* polar orthorhombic (Pca21) ZrO2 with uncompensated vacancies on 1.56% of the O sites, (111) film at +2% biaxial strain, Zr32O63 cell, uniform polarization reversal through the tetragonal structure: r²SCAN+rVV10 mean travel of the anions relative to the cations 0.544 Å, effective charge of an anion over its travel -1.96 e
* cerium-doped HfO2 in the polar Pca2_1 phase, Ce on 12.5% of cation sites, uniform switching with polar-spacer interchange, (001) film, ε_biax = +2%, one quasirandom Hf28Ce4O64 cell: r²SCAN+rVV10 mean travel of the anions relative to the cations 0.499 Å, effective charge of an anion over its travel -1.84 e
* polar orthorhombic (Pca21) Hf0.75Zr0.25O2 with Mg on 6.25% of the cation sites and compensating vacancies on 3.12% of the O sites, stress-free, one quasi-random Hf23Zr7Mg2O62 cell, uniform polarization reversal through the tetragonal structure: r²SCAN+rVV10 mean travel of the anions relative to the cations 0.506 Å, effective charge of an anion over its travel -1.97 e
* w-Zn0.67Mg0.33O with 8.33% S on the anion sublattice, zero stress, single Zn32Mg16O44S4 SQS, homogeneous polarization switching via the nonpolar h-BN-like phase: r²SCAN+rVV10 mean travel of the anions relative to the cations 1.229 Å, effective charge of an anion over its travel -1.99 e